Compound, Space group, Method, Result
triclinic Sr₂Te₂S₅, "P1̄, no. 2", r2SCAN+rVV10, formation energy -1.05 eV per atom
AuCrS2, R-3m, DFT-r2SCAN, magnetic moment 0.00 μB per atom
tetragonal HoCu₂Si₂, "I4/mmm, no. 139", DFT-r2SCAN, reflectance (450 nm) 48 %; reflectance (550 nm) 46 %; reflectance (633 nm) 54 %; reflectance (650 nm) 54 %
hexagonal Zr₉W₄B, "P6₃/mmc, no. 194", DFT-r2SCAN, mean Bader charge (Zr) 0.91 e; mean Bader charge (W) -1.47 e; mean Bader charge (B) -2.26 e
YFeRu, Imma, DFT-r2SCAN, elastic constant (C11) 171 GPa; elastic constant (C12) 93.5 GPa; elastic constant (C13) 107 GPa; elastic constant (C22) 213 GPa; elastic constant (C23) 117 GPa; elastic constant (C33) 164 GPa
monoclinic SnIr₃Te₅, "P2/m, no. 10", DFT-r2SCAN, formation energy -0.35 eV per atom
tetragonal TaNi₉Sn₂, "P4/mmm, no. 123", DFT-r2SCAN, colour CIELAB (L*) 81; colour CIELAB (a*) 1; colour CIELAB (b*) 6; colour CIELAB (C*) 6
orthorhombic Ca₆PdIn₅, "Immm, no. 71", DFT-r2SCAN, mean Bader basin volume (Ca) 15.2 Å³; mean Bader basin volume (Pd) 36.2 Å³; mean Bader basin volume (In) 39.5 Å³
monoclinic K₂YHfS₄, "P2/m, no. 10", DFT-r2SCAN, mean Bader basin volume (K) 20.3 Å³; mean Bader basin volume (Y) 14.5 Å³; mean Bader basin volume (Hf) 13.6 Å³; mean Bader basin volume (S) 30.5 Å³
cubic Ca₂Pd₆B, "Fm3̄m, no. 225", DFT-r2SCAN, formation energy -0.70 eV per atom
TlCuCl2F, I4/mcm, DFT-r2SCAN, nearest neighbours (Cu–F) 1.92 Å; nearest neighbours (Cu–Cl) 2.25 Å; nearest neighbours (Tl–Cl) 3.27 Å
orthorhombic Ca₅Mg₂Zn, "Pbam, no. 55", DFT-r2SCAN, plasma frequency 2.79 eV; rms Fermi velocity 3.47 ×10⁵ m/s; resistivity times mean free path 23.7 ×10⁻¹⁶ Ω m²; lowest plasma frequency 2.77 eV; highest plasma frequency 2.81 eV; resistivity times mean free path along best axis 22.5 ×10⁻¹⁶ Ω m²
simple cubic Bi, -, r2SCAN+rVV10, states at Fermi level with spin-orbit coupling 0.55 per eV per atom
monoclinic Ti₂V₄Ga₃N₃, "C2/c, no. 15", DFT-r2SCAN, resistivity times mean free path along worst axis 112 ×10⁻¹⁶ Ω m²
monoclinic K₂Cr₂AsSe₆, "C2/m, no. 12", r2SCAN+rVV10, electron effective mass 2.80 electron masses
tetragonal Zr₄GaSi, "P4/mcc, no. 124", DFT-r2SCAN, permittivity at 633 nm (ε1) 2.4; permittivity at 633 nm (ε2) 18